Calculated properties

[PBEsol+DMFT] Fe₂B in No. 140, gallium incorporated on the boron sublattice, dopant: Ga, 12.5%: maximum long-time d-shell magnetic moment in the paramagnetic phase = 0.975 μB, largest instantaneous d-shell magnetic moment = 1.981 μB
[PBEsol+DMFT] epsilon-Fe₅Al₈, gold incorporated on the aluminum sublattice (12-fold site), 1/16 substitution: maximum long-time d-shell magnetic moment in the paramagnetic phase = 1.434 μB, largest instantaneous d-shell magnetic moment = 2.103 μB
[PBEsol+DMFT] CrN in No. 139: maximum long-time d-shell magnetic moment in the paramagnetic phase = 2.754 μB, largest instantaneous d-shell magnetic moment = 2.982 μB
[PBEsol+DMFT] orthorhombic AgAlO₂, niobium incorporated on the silver sublattice, 1/8 substitution: maximum long-time d-shell magnetic moment in the paramagnetic phase = 2.620 μB, largest instantaneous d-shell magnetic moment = 2.791 μB
[PBEsol+DMFT] Fe2Co4CGe2 in I4/mmm, (101) surface, 4.1 Å film: maximum long-time d-shell magnetic moment in the paramagnetic phase = 2.076 μB, largest instantaneous d-shell magnetic moment = 2.452 μB
[PBEsol+DMFT] Co2Ni3 in I4/mmm, (110) surface, 3.4 Å film: maximum long-time d-shell magnetic moment in the paramagnetic phase = 1.564 μB, largest instantaneous d-shell magnetic moment = 1.840 μB
[PBEsol+DMFT] Sr2FeNbO6 in P21/c, (010) surface, 5.6 Å film (remark: not the ground state): maximum long-time d-shell magnetic moment in the paramagnetic phase = 4.647 μB, largest instantaneous d-shell magnetic moment = 4.682 μB
[PBEsol+DMFT] CoPd₂ in No. 12, (100) surface plane, film thickness 4.8 Å: maximum long-time d-shell magnetic moment in the paramagnetic phase = 1.853 μB, largest instantaneous d-shell magnetic moment = 2.005 μB, quasiparticle mass renormalization = 4.620